Simulation summary

DFT (PBE) gives CdMg4S4Te in R3m, no. 160 (biaxially strained by -2% in the (0001) plane) a lattice parameter a of 4.074 Å, a c of 51.85 Å, a crystallographic density Dx of 3.111 g cm⁻³, an average nearest-neighbor distance of 2.505 Å, a shortest Te nearest-neighbour distance of 2.754 Å and a largest Te–ligand distance in the first coordination shell of 2.806 Å. SevenNet-0+D3(BJ) (machine-learned potential) gives Sr2ZrHfO6 in Amm2 an average volume per atom of 14.3 Å3/atom.